monoclinic C<sub>8</sub>H<sub>5</sub>NiS<sub>5</sub> (P2<sub>1</sub>, monoclinic)
functional: r2SCAN+D3(BJ)
shortest distance from Ni to its first shell of neighbours: 2.062 Å
longest distance from Ni to its first shell of neighbours: 2.131 Å

Pd3CoPtNi5 (Pm)
functional: PBEsol
shortest distance from Ni to its first shell of neighbours: 2.474 Å
longest distance from Ni to its first shell of neighbours: 2.754 Å

monoclinic Co<sub>3</sub>Ni<sub>3</sub>Ge<sub>2</sub>Si<sub>4</sub> (Pm, monoclinic)
functional: r2SCAN
shortest distance from Ni to its first shell of neighbours: 2.308 Å
longest distance from Ni to its first shell of neighbours: 2.978 Å

monoclinic MoCo<sub>2</sub>NiSi<sub>5</sub> (Cm, monoclinic)
functional: r2SCAN
shortest distance from Ni to its first shell of neighbours: 2.307 Å
longest distance from Ni to its first shell of neighbours: 2.408 Å

monoclinic MnNi<sub>2</sub> (P2<sub>1</sub>/m, monoclinic)
functional: PBEsol
shortest distance from Ni to its first shell of neighbours: 2.444 Å
longest distance from Ni to its first shell of neighbours: 2.503 Å

monoclinic Ni<sub>3</sub>AgSn<sub>2</sub>Sb (Cm, monoclinic)
functional: r2SCAN
shortest distance from Ni to its first shell of neighbours: 2.494 Å
longest distance from Ni to its first shell of neighbours: 2.789 Å

monoclinic Li<sub>7</sub>Mg<sub>5</sub>Ni<sub>4</sub>Ag<sub>2</sub> (Cm, monoclinic)
functional: r2SCAN
shortest distance from Ni to its first shell of neighbours: 2.556 Å
longest distance from Ni to its first shell of neighbours: 3.299 Å

monoclinic HfTi<sub>2</sub>PdNi<sub>3</sub>P<sub>4</sub> (Pm, monoclinic)
functional: r2SCAN
shortest distance from Ni to its first shell of neighbours: 2.226 Å
longest distance from Ni to its first shell of neighbours: 2.887 Å